{"formula": "Al₄TiO₈", "sg": "C2/m", "case": "evaluated at temperature T = 300 K", "xc": "r²SCAN", "upper cut-off frequency enclosing 50% of the integrated spectral thermal conductivity κ(ω) [1/cm]": 126, "upper cut-off frequency enclosing 90% of the integrated spectral thermal conductivity κ(ω) [1/cm]": 331}
{"formula": "Mg₄V₂O₉", "sg": "P3̄c1", "case": "evaluated at temperature T = 300 K", "xc": "r²SCAN", "upper cut-off frequency enclosing 50% of the integrated spectral thermal conductivity κ(ω) [1/cm]": 93, "upper cut-off frequency enclosing 90% of the integrated spectral thermal conductivity κ(ω) [1/cm]": 219}